DFT results

We ran r2SCAN on substitutional Ga on the Si site next to the C self-interstitial in 4H-carborundum (4H polytype, charge +1, Cs symmetry, local vibrational mode: the only one, mainly a stretch of C-C) and found that its fraction of the mode's kinetic energy localized on the defect's C atom is 0.51, its E_kin(atom)/E_kin(mode) for one C at 1.25 Å from the defect C is 0.49 and its inclination to the c axis of the motion of the carbon atom in the defect is 36 deg.

When substitutional C on the Si site next to an interstitial Cu atom in quartz (silicon(IV) oxide) (P3₂21) (charge +1, C2 symmetry, local vibrational mode: the 4th highest of 4, in a phonon gap) is calculated with r2SCAN (remark: the structure may be metastable in r2SCAN), the fraction of the mode's kinetic energy localized on the defect's C atom is 0.52, the fraction of the mode's kinetic energy on an O atom 1.36 Å from the defect's C (larger fraction of 2 such atoms) is 0.12, the mode kinetic energy fraction on O at 1.36 Å from the defect C atom (lower value of 2 such neighbors) is 0.12, the modal KE fraction (O neighbour, 1.44 Å from defect C) is 0.03, the modal KE fraction (O neighbour, 1.43 Å from defect C) is 0.03 and the inclination to the c axis of the motion of the carbon atom in the defect is 47 deg.

When substitutional C on the O site next to an interstitial H atom in HfO₂ (hafnium(IV) oxide) (Pca2₁) (charge -3, at a 4-fold site of O, C1 symmetry, local vibrational mode: the highest of 4) is calculated with r2SCAN, the fraction of the mode's kinetic energy localized on the defect's H atom is 0.98.